1. cluster of 6 Pd atoms on the clean (100) surface of distorted cubic TaN, minimum-energy surface-parallel geometry: GGA-PBEsol (remark: a soft, vacancy-free slab, unlike the real crystal) minimum Pd–Pd distance within the cluster 2.64 Å, distance to the nearest surface Ta atom 2.57 Å, net Bader charge of the cluster -2.14 e, net spin magnetization of the cluster by Hirshfeld partitioning 0.0 Bohr magnetons, E_adh (vs. isolated cluster at its as-adsorbed geometry, positive if bound) 13.51 eV